Simulation summary

When TiW2B4C (P63/mmc) is calculated with DFT-r2SCAN, the density ρ is 10.82 g/cm³, the E_hull (compound itself excluded from the hull) is 90 meV/atom, the cohesive energy is 7.14 eV atom⁻¹ and the N(EF) is 0.26 per eV per atom.
We ran DFT-PBE on Zr2Al3C4 (P63/mmc) and found that its density ρ is 4.75 g/cm³, its E_hull (compound itself excluded from the hull) is -9 meV/atom, its cohesive energy is 6.49 eV atom⁻¹ and its N(EF) is 0.11 per eV per atom. Experiment gives Zr2Al3C4 (P63mc) a density of 4.73 g/cm³ (ceramic).
We ran DFT-PBE on CaMgNi4 (F-43m) and found that its density ρ is 5.75 g/cm³, its E_hull (compound itself excluded from the hull) is 6 meV/atom, its cohesive energy is 3.94 eV atom⁻¹ and its N(EF) is 1.36 per eV per atom.
When calcite LuBO3 (R-3c) is calculated with DFT-r2SCAN, the density ρ is 6.89 g/cm³, the E_hull (compound itself excluded from the hull) is 13 meV/atom and the cohesive energy is 7.13 eV atom⁻¹. Experiment gives LuBO3 (phase not stated) a density of 6.9 g/cm³.
When SrGe(BO3)2 (P21/c) is calculated with DFT-r2SCAN, the density ρ is 4.26 g/cm³, the E_hull (compound itself excluded from the hull) is 55 meV/atom and the cohesive energy is 6.06 eV atom⁻¹.
When LiNbVF6 (P42nm) is calculated with r2SCAN+U, the density ρ is 3.99 g/cm³ and the E_hull (compound itself excluded from the hull) is 83 meV/atom.
We ran DFT-r2SCAN on La5NiPb3 (P63/mcm) and found that its density ρ is 7.88 g/cm³, its E_hull (compound itself excluded from the hull) is 42 meV/atom, its cohesive energy is 4.32 eV atom⁻¹ and its N(EF) is 0.78 per eV per atom.
We ran DFT-r2SCAN on SmZnGa3 (I-4m2) and found that its density ρ is 7.51 g/cm³ and its N(EF) is 0.247 per eV per atom.
We ran DFT-PBE on ErIrGe (Pnma) and found that its density ρ is 12.90 g/cm³, its E_hull (compound itself excluded from the hull) is -37 meV/atom and its N(EF) is 0.34 per eV per atom.
When PdTe6Cl2 (P21/c) is calculated with r2SCAN+rVV10, the density ρ is 5.37 g/cm³, the E_hull (compound itself excluded from the hull) is 83 meV/atom and the cohesive energy is 2.72 eV atom⁻¹.
We ran DFT-r2SCAN on RbNa2AuO2 (Pnnm) and found that its density ρ is 5.31 g/cm³, its E_hull (compound itself excluded from the hull) is -19 meV/atom and its cohesive energy is 3.19 eV atom⁻¹.
When SrRhH7 (R3m) is calculated with DFT (LDA), the density ρ is 3.33 g/cm³.
When CsMo3Te6 (P21/m) is calculated with r2SCAN+rVV10, the density ρ is 6.03 g/cm³, the E_hull (compound itself excluded from the hull) is 38 meV/atom, the cohesive energy is 3.82 eV atom⁻¹ and the N(EF) is 0.32 per eV per atom.
We ran r2SCAN+U on Fe2(SO4)2(OH)·H2O (P1) and found that its density ρ is 3.18 g/cm³ and its E_hull (compound itself excluded from the hull) is 12 meV/atom.
When TiV5As2 (P-4m2) is calculated with DFT-PBEsol, the density ρ is 7.15 g/cm³ and the N(EF) is 1.15 per eV per atom.
When OsSi (Pm-3m) is calculated with DFT-r2SCAN, the density ρ is 14.33 g/cm³, the E_hull (compound itself excluded from the hull) is 27 meV/atom, the cohesive energy is 6.74 eV atom⁻¹ and the N(EF) is 0.13 per eV per atom. In experiments on it, the density is 13.98 g/cm³ (CsCl type).
We ran DFT-r2SCAN on NpIr2Si2 (I4/mmm) and found that its density ρ is 13.43 g/cm³, its E_hull (compound itself excluded from the hull) is -120 meV/atom, its cohesive energy is 6.62 eV atom⁻¹ and its N(EF) is 0.52 per eV per atom.
We ran r2SCAN+rVV10 on Bi2PoS2 (P21/c) and found that its density ρ is 7.70 g/cm³, its E_hull (compound itself excluded from the hull) is 97 meV/atom and its cohesive energy is 3.00 eV atom⁻¹.
We ran DFT-r2SCAN on RbHgCl3 (P63/mmc) and found that its density ρ is 4.34 g/cm³, its E_hull (compound itself excluded from the hull) is 52 meV/atom and its cohesive energy is 2.38 eV atom⁻¹.
We ran DFT-r2SCAN on VCrBe4 (P-3m1) and found that its density ρ is 4.01 g/cm³, its E_hull (compound itself excluded from the hull) is 15 meV/atom, its cohesive energy is 4.13 eV atom⁻¹ and its N(EF) is 0.38 per eV per atom.
We ran DFT-r2SCAN on MgNbO3 (R32) and found that its density ρ is 5.02 g/cm³, its E_hull (compound itself excluded from the hull) is 92 meV/atom and its cohesive energy is 6.15 eV atom⁻¹.
When BaNiS2 (P4/nmm) is calculated with DFT-PBEsol, the density ρ is 5.24 g/cm³ and the N(EF) is 0.33 per eV per atom. In the lab, it shows a density of 4.94 g/cm³ (tetragonal, single crystal, directly measured density).
When NbVO4 (I41md) is calculated with DFT-r2SCAN, the density ρ is 5.22 g/cm³, the E_hull (compound itself excluded from the hull) is -28 meV/atom and the cohesive energy is 6.56 eV atom⁻¹.
We ran DFT-r2SCAN on V2NiSb6 (I4/m) and found that its density ρ is 8.03 g/cm³, its E_hull (compound itself excluded from the hull) is 180 meV/atom, its cohesive energy is 3.24 eV atom⁻¹ and its N(EF) is 0.68 per eV per atom.
When K2CoO3 (Cmcm) is calculated with r2SCAN+U, the density ρ is 2.85 g/cm³.
When Fe6Ni2N (I4/mmm) is calculated with DFT-PBE, the density ρ is 7.87 g/cm³, the E_hull (compound itself excluded from the hull) is 43 meV/atom, the cohesive energy is 4.93 eV atom⁻¹ and the N(EF) is 1.00 per eV per atom.
We ran r2SCAN+rVV10 on AgSn2IrS6 (C2/m) and found that its density ρ is 5.63 g/cm³, its E_hull (compound itself excluded from the hull) is -33 meV/atom and its cohesive energy is 4.13 eV atom⁻¹.
When NaPd4S8 (P-1) (spin-paired calculation) is calculated with DFT-r2SCAN, the density ρ is 3.95 g/cm³, the cohesive energy is 3.54 eV atom⁻¹ and the N(EF) is 0.331 per eV per atom.
We ran DFT-r2SCAN on Fe2BeAl (I4/mmm) and found that its density ρ is 5.38 g/cm³, its E_hull (compound itself excluded from the hull) is 74 meV/atom, its cohesive energy is 4.34 eV atom⁻¹ and its N(EF) is 0.48 per eV per atom.
When Rb6CdO4 (P63mc) is calculated with DFT-r2SCAN, the density ρ is 4.63 g/cm³ and the cohesive energy is 2.72 eV atom⁻¹.
We ran r2SCAN+U on CoInGaO4 (R3m) and found that its density ρ is 6.24 g/cm³ and its E_hull (compound itself excluded from the hull) is 10 meV/atom.
We ran r2SCAN+U on CaFe4O6 (Cmcm) and found that its density ρ is 5.11 g/cm³ and its E_hull (compound itself excluded from the hull) is 22 meV/atom.